Calculated properties

compound & symmetry & functional & N(E$_F$) [per eV per atom] \\
\hline
MgNiIrSn & F-43m, cubic & r2SCAN & 0.58 \\
Ce$_3$Th$_2$O$_9$ & Cm, monoclinic & r2SCAN+U & 0.73 \\